Calculated properties

Ca2MgPd2Ga5 (P4/mbm, #127) by DFT (r2SCAN) → nearest neighbours (Pd–Ga) 2.58 Å, nearest neighbours (Ca–Pd) 2.76 Å, nearest neighbours (Mg–Ga) 2.92 Å
Be2(BO3)Cl (R-3c, #167) by DFT (r2SCAN) → nearest neighbours (B–O) 1.37 Å, nearest neighbours (Be–O) 1.60 Å, nearest neighbours (Be–Cl) 2.13 Å
Ba5ZnIn2 (Pbam) by DFT (r2SCAN) → nearest neighbours (Ba–Zn) 3.27 Å, nearest neighbours (Ba–In) 3.63 Å
Cu2FeSiS4 (I-42m, #121) by DFT (r2SCAN) → nearest neighbours (Si–S) 2.15 Å, nearest neighbours (Cu–S) 2.28 Å, nearest neighbours (Fe–S) 2.34 Å
La6MgGa2 (Immm) by DFT (r2SCAN) → nearest neighbours (Ga–Ga) 2.60 Å, nearest neighbours (La–Ga) 3.09 Å, nearest neighbours (La–Mg) 3.38 Å
Ba3Rh4Si16 (I4/mmm, #139) by DFT (r2SCAN) → nearest neighbours (Si–Si) 2.40 Å, nearest neighbours (Rh–Si) 2.41 Å, nearest neighbours (Ba–Si) 3.34 Å
La6Ga2Bi (Immm, #71) by DFT (r2SCAN) → nearest neighbours (Ga–Ga) 2.60 Å, nearest neighbours (La–Ga) 3.12 Å, nearest neighbours (La–Bi) 3.44 Å
C10H8AgN2O10V4 (P-1, #2) by r2SCAN+rVV10 → nearest neighbours (C–H) 1.08 Å, nearest neighbours (C–N) 1.34 Å, nearest neighbours (C–C) 1.38 Å, nearest neighbours (V–O) 1.58 Å, nearest neighbours (Ag–N) 2.10 Å